Computed values

| compound | symmetry | system | theory | remark | result |
|---|---|---|---|---|---|
| Cd2ZnSe2S | No. 36 | Se-site F (F_Se) | r2SCAN+rVV10 with HSE06 band edges | - | emission width at 300 K (hole capture at charge -1) 0.46 eV |
| Ba6Sc2Al4O15 | P2/c | O vacancy, site 4g at 0.32 0.18 0.69 | r2SCAN with HSE06 band edges | further charges may be stable | emission width at 300 K (hole capture at charge 0) 0.64 eV |
| theta-alumina | No. 12 | Al-site Mg (Mg_Al), lattice site 4i, frac. coords [0.34, 0, 0.18] | DD-RSH-CAM | further charges may be stable | emission width at 300 K (electron capture at charge 0) 0.88 eV |
| Li2In2SiSe6 | Cc | In on Li's site, site 4a at 0.21 0.3 0.67 | r2SCAN+rVV10 with HSE06 band edges | further charges may be stable | emission width at 300 K (hole capture at charge +1) 0.39 eV |
| zincospiroffite (Zn2Te3O8) | - | Zn-on-Te antisite defect (Zn_Te), 4e (0, 0.87, 0.25) | r2SCAN with HSE06 band edges | further charges may be stable | emission width at 300 K (electron capture at charge -1) 0.64 eV |
| La3NbO4Se2F2 | No. 62 | O vacancy defect (Vac_O), 4c site (0.28, 0.25, 0.4) | r2SCAN with HSE06 band edges | further charges may be stable; By its imaginary polar vibration the perfect crystal would distort at 0 K, and these numbers are for the undistorted form | emission width at 300 K (hole capture at charge +1) 0.55 eV |
| cubic Zn2Ti3O8 | - | O vacancy defect (Vac_O), 24e (0.11, 0.14, 0.39) | r2SCAN with HSE06 band edges | further charges may be stable | emission width at 300 K (hole capture at charge 0) 0.66 eV |
| Sr2NbN3 | No. 15 | N interstitial (N_i) | r2SCAN with HSE06 band edges | further charges may be stable | emission width at 300 K (hole capture at charge -1) 0.55 eV |